Simulation summary

r2SCAN-D4//ωB97X-D3(BJ) run on gaseous Sc(tBu)Cl2, name: (tert-butyl)dichloroscandium (remark: not checked against measurements) finished: vertical ionization energy = 8.11 eV, adiabatic ionization energy (rearranged cation) = 7.35 eV, electron affinity at the fixed neutral geometry = 0.76 eV, AEA = 1.18 eV, anion vertical electron detachment energy (VEDE) = 1.58 eV
RPBE//rev-vdW-DF2 run on reaction Ru(acac)3* → Ru(acac)2* + acac* on Al/Ru-terminated RuAl(110), acac: acetylacetonate (remark: this method puts whole depositions too far uphill) finished: energy of reaction with all species adsorbed separately = -0.60 eV
HSE06 run on monoclinic ZrO2 [P21/c], C on O's site next to Ta on Zr's site, charge 0, spin 1/2, on the O site with 4 Zr at a mean 2.21 Å, about C1 symmetry, nucleus: O with 3 Zr at 2.15 to 2.30 Å and 1 Ta at 2.28 Å, 2.63 Å from the atom with the most spin (remark: this charge is never the stable one) finished: a_iso(¹⁷O) = -15.5 MHz, anisotropic ¹⁷O hyperfine coupling constant b (A∥ = a + 2b) = -4.66 MHz, eQV_zz/h at the ¹⁷O nucleus = -1.61 MHz, asymmetry parameter η = 0.39, net spin within the atom's Voronoi cell = 0.030 electrons, integrated s spin density inside the atomic PAW sphere = 0.002 electrons
rev-vdW-DF2 on r2SCAN+rVV10 geometries run on amorphous TiSi2O6, one Ar atom, at one cell's lowest site, centred 2.72 Å from the nearest atom of the undisturbed glass, closest contact Ar to O 2.95 Å (remark: not checked against measurements; a learned potential made the glass; bonds of the glass change; counted from a lower form of the glass) finished: solution energy (relative to the free gas, negative if bound) = 0.06 eV
rev-vdW-DF2 run on a single Ag adatom on monolayer 1T-SnS2, unreacted with the surface (remark: the same calculation in r2SCAN+rVV10 missed its lab check) finished: adsorption energy relative to the isolated gas-phase atom (positive = exothermic) = 1.71 eV
r2SCAN+rVV10 run on (-111) HfF4 surface, ligand transfer F* + HCl → Cl* + HF, which hands Cl to a top Hf atom (originally bonded to 6 F), lateral cell area of 1.78 nm² finished: length of the Cl–Hf bond formed in the reaction, in the product geometry = 2.32 Å
harmonic transition-state theory on r2SCAN+rVV10//rev-vdW-DF2 run on reaction Al(EtCp)Cl2* → AlCl2* + (EtCp)* on Al-terminated NiAl(100) (remark: the same calculation in rev-vdW-DF2 missed its lab check on barriers) finished: log10 of the reverse rate constant in s⁻¹ at 300 °C, per site at unit coverages = 8.8, log10 of the reaction probability per incident gas molecule at 300 °C = 0.0
HSE06 on r2SCAN+rVV10 geometries run on Sr/Zr co-doped zinc-blende AlN (8.33% Sr and 8.33% Zr, as fractions of cation sites), cell and ions relaxed to zero stress, single Al40Sr4Zr4N48 SQS cell (remark: not checked against measurements) finished: ΔEv relative to wurtzite (anion alignment) = -0.09 eV, LUMO level relative to the wurtzite phase's LUMO, aligned at the anions = -0.37 eV
harmonic transition-state theory on RPBE//rev-vdW-DF2 run on N(CH3)2* → CH3NCH2* + H* on θ-CuAl2(101) (Al/Cu-terminated) finished: log10(kf/s⁻¹) at 200 °C = -1.9, log10(kf/s⁻¹) at 300 °C = 0.8, log10(kf/s⁻¹) at 400 °C = 2.7, log10 of the reverse rate constant in s⁻¹ at 300 °C, per site at unit coverages = 5.5
rev-vdW-DF2 run on clean W(110), band of the C-O stretch of O bonded to C and W (mixed with the antisymmetric deformation of CH3 bonded to C; the higher in wavenumber of 2 such; one mode per cell) at the reacting site after the step Ru(dmbd)(CO)3 → Ru(dmbd)(CO)2* + CO* (dmbd = 2,3-dimethylbutadiene), lateral cell size 1.1 nm² (remark: the product may have lower forms) finished: mean bond length ⟨r⟩ of the stretching bonds = 1.259 Å
DD-PBE0 on HSE06 geometries run on alpha-alumina [R-3c, no. 167], substitutional Os impurity at the Al site (Os_Al), charge +1, spin 1, about C1 symmetry, nucleus: O with 3 Al at 1.85 to 2.00 Å and 1 Os at 1.99 Å, 1.99 Å from the atom with the most spin (remark: not fully relaxed) finished: a_iso(¹⁷O) = -2.32 MHz, anisotropic ¹⁷O hyperfine coupling constant b (A∥ = a + 2b) = -4.67 MHz, net spin within the atom's Voronoi cell = 0.056 electrons
PBEsol with a finer k-mesh on r2SCAN+rVV10 geometries run on short-circuited Ru(0001)/Pca2_1-Hf0.5Zr0.5O2(111)/Ru(0001) heterostructure, 6 cation planes thick, ordered alloy, hcp Ru strained to fit the film, single domain, polarization counted from cubic fluorite, with Ga in place of all the outermost cations and 1/2 O removed for each outermost cation at its top interface (remark: not checked against measurements; an interface reacted) finished: [E(P↑) − E(P↓)]/A = -0.63 J/m2
r2SCAN ΔSCF run on sinoite (disilicon dinitride oxide), P–P complex (P_Si–P_Si), charge -2, atom: P with 3 N at 1.53 to 1.70 Å and 1 O at 1.60 Å, part of the defect (remark: such values missed their lab check, which had only other elements) finished: ΔEB(P 2p) relative to P_Si (q = +1) = -2.92 eV, initial-state contribution to the P 2p core-level shift relative to substitutional P on the Si site in charge state +1 = -2.93 eV, final-state contribution to the P 2p core-level shift relative to P on the Si site in charge state +1 = 0.01 eV
r2SCAN+rVV10 run on clean AlN(10-10), reaction WF6 → WF5* + F* (dissociative adsorption), 0.93 nm² slab cell finished: zero-point energy correction to the activation energy from the adsorbed state = -0.02 eV, ΔZPE of the transition state relative to the separated reactants = -0.01 eV, ΔE_ZPE of adsorption, prior to reaction = 0.01 eV
HSE06 run on InGaZnO4 (IGZO) [P2/m, no. 10], Al–vacancy complex (Al_Ga–v_Ga), ordered cation arrangement, net magnetization 1 μB (q = -2), 0 μB (q = -3), local-minimum rather than ground-state structure for q = -3 (remark: such values missed their lab check) finished: Franck–Condon relaxation energy in charge state -2 after a vertical transition from charge state -3 = 0.88 eV, Huang–Rhys factor for lattice relaxation after the charge-state change -3 → -2, evaluated in charge state -2 = 33, effective vibrational energy ħΩ of the charge -2 state along the -2/-3 configuration coordinate = 21 meV, Franck–Condon relaxation energy in charge state -3 after a vertical transition from charge state -2 = 1.30 eV, Huang–Rhys factor for lattice relaxation after the charge-state change -2 → -3, evaluated in charge state -3 = 49, effective vibrational energy ħΩ of the charge -3 state along the -2/-3 configuration coordinate = 23 meV
HSE06 run on CuAu-ordered GaAlAs2 [P-4m2], Ni on Al's site, an ordered alloy (remark: unreliable, as a larger cell changes the relaxation energy greatly; this method missed its lab check on levels) finished: reorganization energy for electron capture by the q = 0 defect = 0.21 eV, ⟨ħω⟩ (e⁻ capture, initial q = 0) = 22 meV
r²SCAN run on Ir on the Al site at the coincidence interface between IrAl(110) and O-terminated α-quartz SiO2(0001), most strongly compressed Al site, area per antisite 1.27 nm², surface cells matched 10:6, θ = 0°, ε(SiO2) = 1.4% and -0.6% (remark: not checked against measurements; an idealized interface, with no sites tried inside the SiO2; the partner has distorted; the host has moments that may be an artifact) finished: solute segregation energy, referenced to a substitutional site in bulk IrAl (negative values favour segregation) = 1.18 eV
HSE06 on r2SCAN geometries run on amorphous In-Zn mixed oxide with a molar In-to-Zn ratio of 1:1, In atom (bonded to 6 O at 2.13 to 2.32 Å), no defects, quench #6 (remark: such values missed their lab check, which had only other elements; a learned potential made the glass) finished: C_Q(¹¹⁵In) = 226 MHz
G0W0@ωB97X-D3(BJ)//ωB97X-D3(BJ) run on gaseous InMeF(dmp), name: (3-dimethylaminopropyl)fluoro(methyl)indium (remark: not checked against measurements) finished: electron binding energy of occupied level 20, numbered downward from the highest with degenerate levels taken together = 23.4 eV, electron binding energy of occupied level 21, numbered downward from the highest with degenerate levels taken together = 23.8 eV, electron binding energy of occupied level 22, numbered downward from the highest with degenerate levels taken together = 25.0 eV, electron binding energy of occupied level 23, numbered downward from the highest with degenerate levels taken together = 29.4 eV, electron binding energy of occupied level 24, numbered downward from the highest with degenerate levels taken together = 32.7 eV
PBEsol ΔSCF on r2SCAN+rVV10 geometries run on bare Ir(111), surface Ir atom (bonded to 9 Ir, and to Cl and Mo of the adsorbate; 0.1 Å above the adsorbate-free surface's top heavy atom) beside the adsorbed product of the step MoCl5 → MoCl4* + Cl*, coverage 0.98 per nm² (remark: its lab check passed, but had no case like this; the product may have lower forms) finished: BE(Ir 4f7/2) relative to the Fermi edge with single-line experimental calibration = 60.50 eV, Ir 4f7/2 core-level shift with respect to the substrate line = -0.30 eV
HSE06 run on N vacancy close to the GaN(0001)/HfO2 interface, in GaN, 3.5 Å from interface 2 (GaN (000-1), N face, against HfO2), 4 Ga neighbours (remark: one site in one model; this method missed its lab check) finished: isotropic 69Ga hyperfine parameter at the most spin-polarized atom in charge state 0 = 1440.4 MHz
r²SCAN run on amorphous 3:2:1 indium-gallium-zinc oxide, O atom (bonded to 1 In, 1 Ga and 1 Zn; 2.31 Å from the defect) at an O vacancy holding two H (charge +2; as one H on metal and a hydroxyl; the missing O was bonded to 2 In and 1 Ga; nearest metals In at 2.0 Å, In at 2.1 Å, Ga at 2.8 Å, Ga at 3.0 Å and Ga at 3.4 Å) (remark: not checked against measurements; a learned potential made the glass; without the cell's charged background, about 0.2 eV higher per unit of positive charge; with the core hole its sign may differ) finished: ΔEB(O 1s, initial state) with respect to the pristine-film O average = 0.26 eV, O 1s BE shift (initial state only, same atom, defective minus pristine) = 0.24 eV
transition-state theory on RPBE with r2SCAN+rVV10's prefactor run on a single Ti adatom on Al(110) (remark: the same calculation in r2SCAN+rVV10 missed its lab check on barriers; the adatom is metastable, as it's lower once it enters or rearranges the surface; the prefactor is assumed, and may be tenfold off; only a scale, as the barrier is under 3 kT) finished: surface exchange rate per path for the adatom at 250 °C = 4.3e+11 s⁻¹, surface exchange rate per path for the adatom at 400 °C = 8e+11 s⁻¹
PBEsol run on Mo (molybdenum) [Im-3m, no. 229], zinc as a solute on the (110) face, on unreconstructed stepped (5 4 -1) with 11.5 Å terraces and step edges parallel to [1-11], one Zn every 8.1 Å along the step direction (remark: the same calculation in r2SCAN+rVV10 missed its lab check) finished: E_terrace − E_step (total energies at the most stable site of each kind, positive if the step is preferred) = 0.27 eV, change in step energy per unit length on moving Zn from the terrace to the step = -33 meV/Å, log10 of the step-to-terrace site occupancy ratio (most stable site of each, dilute Boltzmann estimate at 25 °C) = 4.5, log10 of the step-to-terrace site occupancy ratio (most stable site of each, dilute Boltzmann estimate at 200 °C) = 2.8, log10 of the step-to-terrace site occupancy ratio (most stable site of each, dilute Boltzmann estimate at 400 °C) = 2.0